Simulation summary

| Compound | Space group | Case | observed | Method | Result |
|---|---|---|---|---|---|
| Tm3Au4 | R-3 | - | - | GGA-PBE | ΔH_f -0.90 eV/atom |
| BeSO4 | P3_121, #152 | - | - | G0W0 with the Bethe-Salpeter equation (from r2SCAN) | lowest zero-momentum exciton energy E_X (G0W0/BSE) 9.58 eV; theoretical exciton binding energy E_b accounted for in the optical band gap 1.53 eV |
| VFeB | P-62m, #189 | spin-paired calculation | - | GGA-PBE | compression modulus 282 GPa |
| Bi2Ge2Se5 | P-3m1, #164 | - | - | r2SCAN+D4 | total magnetic moment per atom 0.00 μB per atom |
| MnCl3 | Fddd, #70 | - | - | r2SCAN+U | ΔH_f -1.25 eV/atom |
| LaOF | P4/nmm, #129 | - | LaOF (CaF2 type, Fm-3m): density = 6 g/cm³ (X-ray density from lattice constants, X-ray diffraction) | r²SCAN | mass density 6.77 g/cc; decomposition energy ΔE_d (compound minus competing phases) 113 meV per atom; cohesion energy 6.60 eV/atom |
| MgZrIr2 | Fm-3m, #225 | - | - | r²SCAN | ΔH_f -0.84 eV/atom |
| HfGaSi | Cmcm, #63 | - | - | r²SCAN | mean atomic volume 16.9 Å³/atom |
| (ClOF3)2(Cl2) | P-1, #2 | - | - | HSE | theoretical energy gap 3.66 eV |
| NaCo3S4 | P-3m1 | - | - | r²SCAN | mean atomic volume 16.9 Å³/atom |
| LuCdSbTe | P3m1, #156 | - | - | HSE | theoretical E_g^dir 1.84 eV; mass density 7.00 g/cc; decomposition energy ΔE_d (compound minus competing phases) 44 meV per atom |
| FeOCl | I4/m, #87 | - | - | r2SCAN+rVV10 | total magnetic moment per atom 0.00 μB per atom |